HSE predicts that LiBrO3·H2O in P1 has a calculated band gap of 5.42 eV.

PBEsol with the coupling to phonons gives BaPtBiAs in Cmcm a Sommerfeld coefficient γ of 5.40 mJ/(mol K²).

r²SCAN+rVV10 predicts that Th2ReTcAl2 in C2/m has a net moment of 0.00 μB/atom.

r²SCAN gives barium lutetium tantalate in Fm-3m an electronic permittivity by r2SCAN of 4.35.

r²SCAN gives Mg3Ga5 in P4/mmm a density of 4.82 g/cm³, an energy above competing phases of 84 meV/atom, a cohesive energy of 2.49 eV/atom and a states at Fermi level of 0.35 per eV per atom.

r²SCAN+rVV10 gives Si9Sb in I-4m2 a density of 2.94 g/cm³, an energy above competing phases of 131 meV/atom, a cohesive energy of 4.48 eV/atom and a states at Fermi level of 0.27 per eV per atom.

r²SCAN gives Mg2Pd4SnSi in P4/mmm a net moment of 0.00 μB/atom.

r²SCAN+rVV10 predicts that In7N in P-4m2 has a density of 7.31 g/cm³, a cohesive energy of 2.89 eV/atom and a states at Fermi level of 0.33 per eV per atom.

Boltzmann equation in PET-MAD, on a structure that the potential relaxed and DFT didn't predicts that Al2WO6 in P-31m (temperature: 300) has a mean lattice thermal conductivity at 300 K by the Boltzmann equation in a learned potential of 20.00 W/(m K), a lattice thermal conductivity in its best direction at 300 K by the Boltzmann equation in a learned potential of 21.41 W/(m K), a lattice thermal conductivity in its worst direction at 300 K by the Boltzmann equation in a learned potential of 19.29 W/(m K), a ratio of the best direction's lattice thermal conductivity to the worst's at 300 K by the Boltzmann equation in a learned potential of 1.11, a mean lattice thermal conductivity with one isotope of each element at 300 K by the Boltzmann equation in a learned potential of 20.20 W/(m K) and a mean width of the phonons, as a share of their frequency, at 300 K by the Boltzmann equation in a learned potential of 1.0 %.

r²SCAN+U gives Li2Ni3O5 in C2/m a calculated band gap of 0.00 eV.

an optimally tuned hybrid (PBE-based, with a spin-orbit correction) gives α-zirconium nitride iodide a calculated excess of the least direct gap over the band gap, by the optimally tuned hybrid of 0.00 eV.

GGA-PBEsol gives NaBaCoH6 in F-43m an energy of formation of -0.43 eV/atom.